First-principles data

## HfAgCuIn in F-43m
DFT-LDA results
formation energy: -0.14 eV per atom

## InBiSb2O6 in Pc
r2SCAN+D4 results
remark: doubtful: it includes the strain energy of another functional's geometry
formation energy: -1.44 eV per atom

## Mg3Zn4Te7 in R3m
r2SCAN meta-GGA results
formation energy: -0.76 eV per atom

## Al2Ga2TeSSe4 in Pm
HSE06+D3(BJ) results
formation energy: -0.78 eV per atom

## Hf2ZrSeS5 in Cm
r2SCAN meta-GGA results
formation energy: -1.72 eV per atom

## ordered Cs0.5Rb0.25K0.25I in Cmmm
HSE06 hybrid DFT results
formation energy: -1.71 eV per atom

## BaYBS4 in C2/m
r2SCAN meta-GGA results
formation energy: -1.79 eV per atom

## Cs2Ag2HfS4 in C222
r2SCAN meta-GGA results
formation energy: -1.26 eV per atom

## As2Te5 in C2/m
r2SCAN+SOC results
remark: doubtful: it includes the strain energy of another functional's geometry
formation energy: 0.05 eV per atom

## Li2BeSi in F-43m
SCAN results
formation energy: -0.18 eV per atom

## Zn2NH in R-3m
HSE06 hybrid DFT results
remark: doubtful: it includes the strain energy of another functional's geometry
formation energy: 0.34 eV per atom

## KAlSi in P6_3/mmc
GGA-PBEsol results
formation energy: -0.02 eV per atom

## ZrGe2O6 in Cm
OFR2 results
formation energy: -2.26 eV per atom

## NaLaSe2 in P-3m1
WC results
formation energy: -1.72 eV per atom

## AgAl3As2Te2 in P-4m2
LAK results
remark: doubtful: it includes the strain energy of another functional's geometry
formation energy: -0.46 eV per atom

## InGa3AsBi3 in R3m
DFT-LDA results
remark: doubtful: it includes the strain energy of another functional's geometry
formation energy: 0.04 eV per atom

## ZrTaSi2O7 in C2
HSE06 hybrid DFT results
remark: doubtful: it includes the strain energy of another functional's geometry
formation energy: -2.69 eV per atom

## ordered Ga0.5Al0.5Sb in P2_1/m
DFT-LDA results
formation energy: -0.03 eV per atom

## Ag4SiGeSe6 in Cm
SCAN+rVV10 results
remark: doubtful: it includes the strain energy of another functional's geometry
formation energy: -0.19 eV per atom

## NbNiPd in I4mm
r2SCAN+rVV10 results
formation energy: -0.29 eV per atom

## CdSO4 in Cmcm
r2SCAN meta-GGA results
formation energy: -1.53 eV per atom
experiment: CdSO4 (Pmn21): formation enthalpy -926.17 kJ/mol (298 K)

## Sr2ScSbO6 in C2/m
r2SCAN meta-GGA results
formation energy: -2.97 eV per atom

## EuVNiAs2 in I-4m2
HSE06 hybrid DFT results
remark: doubtful: it includes the strain energy of another functional's geometry
formation energy: -0.89 eV per atom

## Ti3AgGa2 in P4/mmm
rev-vdW-DF2 results
remark: doubtful: it includes the strain energy of another functional's geometry
formation energy: -0.32 eV per atom